First-principles data

Within HSE06 on r2SCAN+rVV10 geometries, tetragonal (P42/nmc) ZrO2:Sc,H with Sc at a cation-site fraction of 6.25% and H at an anion-site fraction of 3.12% (zero stress, one Zr30Sc2O62H2 special quasirandom structure (SQS)) (remark: not checked against measurements) is found to have an E_HOMO − E_HOMO(polar Pca2_1 phase), anion-aligned of 0.15 eV and a conduction band minimum relative to that of the polar Pca21 phase (aligned at the anions) of 0.09 eV.

antipolar orthorhombic (Pbca) ZrO2 with Y on 6.25% of the cation sites and H on 3.12% of the anion sites (stress-free, one quasi-random Zr30Y2O62H2 cell) was studied in HSE06 on r2SCAN+rVV10 geometries (remark: not checked against measurements), where its E_HOMO − E_HOMO(polar Pca2_1 phase), anion-aligned equals -0.08 eV and its conduction band minimum relative to that of the polar Pca21 phase (aligned at the anions) equals -0.18 eV.

Within HSE06 on r2SCAN+rVV10 geometries, monoclinic (P21/c) ZrO2 with Se on 6.25% of the anion sites (Zr32O60Se4 cell at its equilibrium lattice parameters) (remark: not checked against measurements) is found to have an E_HOMO − E_HOMO(polar Pca2_1 phase), anion-aligned of 0.59 eV and a conduction band minimum relative to that of the polar Pca21 phase (aligned at the anions) of 0.07 eV.

tetragonal P42/nmc HfO2 with Mg and Ta substituting 3.12% and 6.25% of the cations, respectively (zero stress, one Hf29Ta2MgO64 special quasirandom structure (SQS)) was studied in HSE06 on r2SCAN+rVV10 geometries (remark: not checked against measurements), where its E_HOMO − E_HOMO(polar Pca2_1 phase), anion-aligned equals -0.18 eV and its conduction band minimum relative to that of the polar Pca21 phase (aligned at the anions) equals 0.08 eV.

Within HSE06 on r2SCAN+rVV10 geometries, Sc-doped Pbcn Hf0.75Zr0.25O2 (6.25 cat.% Sc) with compensating O vacancies on 1.56% of O sites (zero stress, one Hf23Zr7Sc2O63 special quasirandom structure (SQS)) (remark: not checked against measurements) is found to have an E_HOMO − E_HOMO(polar Pca2_1 phase), anion-aligned of -0.38 eV and a conduction band minimum relative to that of the polar Pca21 phase (aligned at the anions) of -0.12 eV.

non-polar orthorhombic (Pbcn) HfO2 with Sc on 9.38% of the cation sites and P on 9.38% of the cation sites (stress-free, one quasi-random Hf26Sc3P3O64 cell) was studied in HSE06 on r2SCAN+rVV10 geometries (remark: not checked against measurements), where its E_HOMO − E_HOMO(polar Pca2_1 phase), anion-aligned equals -0.49 eV and its conduction band minimum relative to that of the polar Pca21 phase (aligned at the anions) equals -0.58 eV.

Pbcn-phase HfO2 with Al and W substituting 6.25% and 3.12% of the cations, respectively (zero stress, one Hf29Al2WO64 special quasirandom structure (SQS)) was studied in HSE06 on r2SCAN+rVV10 geometries (remark: not checked against measurements), where its E_HOMO − E_HOMO(polar Pca2_1 phase), anion-aligned equals -0.27 eV and its conduction band minimum relative to that of the polar Pca21 phase (aligned at the anions) equals 0.05 eV.

vacancy-compensated Tb-doped ZrO2 (monoclinic, P21/c) with 6.25% Tb on cation sites and 1.56% vacancies on O sites (zero stress, one Zr30Tb2O63 special quasirandom structure (SQS)) was studied in HSE06 on r2SCAN+rVV10 geometries (remark: not checked against measurements; 4f levels left out), where its E_HOMO − E_HOMO(polar Pca2_1 phase), anion-aligned equals 0.01 eV and its conduction band minimum relative to that of the polar Pca21 phase (aligned at the anions) equals 0.14 eV.

Within HSE06 on r2SCAN+rVV10 geometries, calcium and tungsten co-doped ZrO2, antipolar orthorhombic phase (Pbca), at 3.12% and 3.12% of cation sites, respectively (zero stress, one Zr30CaWO64 special quasirandom structure (SQS)) (remark: not checked against measurements) is found to have an E_HOMO − E_HOMO(polar Pca2_1 phase), anion-aligned of -0.13 eV and a conduction band minimum relative to that of the polar Pca21 phase (aligned at the anions) of -0.06 eV.

strontium and molybdenum co-doped HfO2, antipolar orthorhombic phase (Pbca), at 3.12% and 3.12% of cation sites, respectively (zero stress, one Hf30SrMoO64 special quasirandom structure (SQS)) was studied in HSE06 on r2SCAN+rVV10 geometries (remark: not checked against measurements), where its E_HOMO − E_HOMO(polar Pca2_1 phase), anion-aligned equals -0.01 eV and its conduction band minimum relative to that of the polar Pca21 phase (aligned at the anions) equals -0.03 eV.

Within HSE06 on r2SCAN+rVV10 geometries, antipolar orthorhombic Pbca ZrO2 with a praseodymium cation fraction of 6.25% and a compensating oxygen-vacancy concentration of 1.56% of O sites (zero stress, one Zr30Pr2O63 special quasirandom structure (SQS)) (remark: not checked against measurements; 4f levels left out) is found to have an E_HOMO − E_HOMO(polar Pca2_1 phase), anion-aligned of -0.07 eV and a conduction band minimum relative to that of the polar Pca21 phase (aligned at the anions) of 0.05 eV.

silicon and titanium co-doped HfO2, antipolar orthorhombic phase (Pbca), at 6.25% and 6.25% of cation sites, respectively (zero stress, one Hf28Si2Ti2O64 special quasirandom structure (SQS)) was studied in HSE06 on r2SCAN+rVV10 geometries (remark: not checked against measurements; the polar phase is strongly distorted), where its E_HOMO − E_HOMO(polar Pca2_1 phase), anion-aligned equals 0.20 eV and its conduction band minimum relative to that of the polar Pca21 phase (aligned at the anions) equals -0.10 eV.